First-principles data

crystal; system; method; remark; result
α-cristobalite SiO2(101) with 4.9 Si-CH3 per nm²; etch step (*O)3Si(CH3) + HF(g) → (*O)3SiF + CH4(g) (HF replacing CH3), 1.63 nm² supercell; HSE06-D3(BJ)//r²SCAN+rVV10; not checked against measurements; "binding energy of the reactant on the surface before reaction (negative if bound) -0.42 eV; reaction energy from the separated reactants to the separated products -1.52 eV; final-state energy before desorption, relative to the separated reactants -1.60 eV; ΔE_des of the gaseous product 0.08 eV"
Si(100)-(2×1)-H with singly H-terminated dimer atoms; reaction Si-H* + Sn(NMe2)4 → Si-Sn(NMe2)3* + HNMe2 (ligand exchange on a hydrogen-ended surface), 1.18 nm² supercell; RPBE//r²SCAN+rVV10; not checked against measurements; "pre-reaction adsorption energy, negative when bound 0.67 eV; reaction energy from separated reactants to separated products -0.01 eV; energy of the separated products relative to the separated reactants, at the best site found -0.28 eV; product-complex energy relative to the separated reactants (products adsorbed, not yet desorbed) 0.35 eV; energy of desorption of the gaseous product -0.37 eV"